Simulation summary

We ran GGA-PBEsol on tetragonal barium ruthenium arsenide BaRuAs [P4/nmm, #129] (-2% biaxial strain in the (001) plane) and found that its mean atomic volume is 27.1 Å3/atom.

When cubic cobalt tin germanide CoSnGe [F-43m, #216] is calculated with HSE, the mean atomic volume is 16.7 Å3/atom.

We ran PET-OMAD-S (machine-learned potential) on rhombohedral molybdenum tungsten selenide MoW3Se12 [R-3, #148] and found that its G_H is 43.74 GPa, its polycrystalline Young's modulus (Hill) is 110.2 GPa, its maximum phonon frequency at Γ (simulation cell) is 265.2 cm^-1, its alloy formation enthalpy from the Im-3 parent compounds WSe3 and MoSe3 is 0.299 meV/atom, its polycrystalline Poisson's ratio ν (Hill average) is 0.260 and its longitudinal acoustic velocity (polycrystalline average) is 4.209 km s⁻¹.

When orthorhombic hafnium tungsten nitride Hf2WN3 [Immm, #71] is calculated with r²SCAN, the mean atomic volume is 11.1 Å3/atom.

When tetragonal Pd-Pt-Sn compound Pd2PtSn [P4/mmm, #123] (-1.5% biaxial strain in the (001) plane) is calculated with rVV10 (remark: without LO-TO splitting), the maximum zone-center phonon frequency (no LO-TO splitting) is 196 cm^-1.

We ran HSE on rhombohedral Al5P2AsSb2 [R3m, #160] (-2% biaxial strain in the (0001) plane) and found that its calculated band-gap energy is 0.67 eV.

We ran r²SCAN+rVV10 on rhombohedral lead scandium ruthenium oxide PbSc2RuO6 [R3, #146] (-1% biaxial strain in the (0001) plane) and found that its calculated band-gap energy is 0.00 eV.

When niobium gallium carbide MAX phase is calculated with HSE12, the calculated band-gap energy is 0.00 eV.

When MgMo2Rh3 [P4/mmm] is calculated with SevenNet-l3i5 (machine-learned potential), the mean atomic volume is 15.2 Å3/atom.

We ran HSE on LiClF [I4/mmm] and found that its mean atomic volume is 15.4 Å3/atom.

When orthorhombic radium strontium sulfide Ra3SrS4 [Cmmm, #65] is calculated with r²SCAN, the mean atomic volume is 34.1 Å3/atom.

When monoclinic Ti2Ge2O7 [C2/m, #12] (on the lattice of Ti2Si2O7) is calculated with LDA, the density of states within about 0.4 eV of the Fermi energy is 0.504 states/eV per atom, the spin polarization near the Fermi level is 71.55 % and the largest on-site spin moment is 0.824 μB.

We ran r²SCAN on tetragonal Pt2SSe [P-4m2, #115] (-2% uniaxial strain along [110]) and found that its frequency of the lowest Γ-point optical mode (negative values denote imaginary frequencies) is 98.15 cm^-1.

We ran GGA-PBEsol on Ta4Mo [R-3m] (remark: without LO-TO splitting) and found that its maximum zone-center phonon frequency (no LO-TO splitting) is 207 cm^-1.

When rhombohedral lead cadmium tin selenide Pb2CdSnSe4 [R3m, #160] (+0.8% uniaxial strain along [0001]) is calculated with MACE-MPA-0 (machine-learned potential), the mean atomic volume is 27.9 Å3/atom.

We ran AK13 on tetragonal sodium cadmium aluminum sulfide NaCd2AlS4 [I-42m, #121] and found that its average electronic part of the relative permittivity is 3.922, its zero-frequency electronic refractive index (directional average) is 1.980 and its extraordinary minus ordinary refractive index is -0.040.

When ScZrRh2 [Fm-3m] is calculated with r²SCAN, the frequency of the lowest Γ-point optical mode (negative values denote imaginary frequencies) is 119.6 cm^-1.

When PdAg3 [I4/mmm] is calculated with r²SCAN, the phonon contribution to the basal-plane electrical resistivity at room temperature is 1.813 μΩ-cm, the e-ph resistivity at room temperature (I ∥ c) is 1.530 μΩ-cm, the electron-phonon coupling parameter is 0.088 and the electronic mean free path at room temperature is 63.68 nm.

When orthorhombic Ga3AlPAs3 [Pmm2, #25] (-0.75% uniaxial strain along [010]) is calculated with PBEsol+D3, the E_strain is 0.446 meV/atom and the stress along the uniaxial loading direction (positive for tension) is -0.871 GPa.

When orthorhombic aluminum zirconium titanium oxide Al4ZrTiO10 [Amm2, #38] is calculated with GGA-PBEsol (remark: doubtful), the m_e* is 3.80 m_e.

When orthorhombic Ni-Al compound Ni5Al [Cmmm, #65] is calculated with MS-B86bl, the calculated band-gap energy is 0.00 eV.

When monoclinic Sr3Ca3Pt3Ag2Au [C2, #5] (+1.2% biaxial strain in the (100) plane) is calculated with N12, the mean atomic volume is 26.3 Å3/atom.

When tetragonal sodium barium bismuth antimonide Na2Ba2BiSb [P-4m2, #115] is calculated with r²SCAN, the frequency of the lowest Γ-point optical mode (negative values denote imaginary frequencies) is 26.46 cm^-1.

When monoclinic Ge2BiGaTe5 [Cm, #8] is calculated with GGA-PBEsol (remark: without LO-TO splitting), the maximum zone-center phonon frequency (no LO-TO splitting) is 192 cm^-1.

We ran r²SCAN on monoclinic Lu2Ga2SiGe3O14 [C2/m, #12] and found that its average electronic part of the relative permittivity is 4.154 and its zero-frequency electronic refractive index (directional average) is 2.038.

When tetragonal scandium indium nitride ScInN2 [I41/amd, #141] (at 10 GPa) is calculated with r²SCAN, the mean atomic volume is 11.6 Å3/atom.

We ran HSE on hexagonal Y-Ir-Al compound YIrAl [P-62m, #189] and found that its bulk modulus is 128 GPa.

When Ta2Mo3VC3 [P3m1] (on the lattice of Ta2Nb3VC3) is calculated with HSE, the calculated band-gap energy is 0.00 eV.

When cubic potassium sodium zinc fluoride K2NaZnF6 [Fm-3m, #225] is calculated with r²SCAN+SOC, the calculated band-gap energy is 0.00 eV.

We ran r²SCAN on rhombohedral gallium rhodium fluoride GaRhF6 [R-3, #148] (remark: doubtful) and found that its reciprocal of the direction-averaged inverse hole effective mass is 5.623 m_e.

When tetragonal LuBiO2I2 [P4mm, #99] is calculated with HSE06+D3(BJ), the bulk modulus is 43 GPa.

We ran OFR2 on trigonal calcium lanthanum palladium arsenide CaLaPd2As2 [P-3m1, #164] (+2.4% uniaxial strain along [11-20]) and found that its density of states within about 0.2 eV of the Fermi energy is 0.313 states/eV per atom.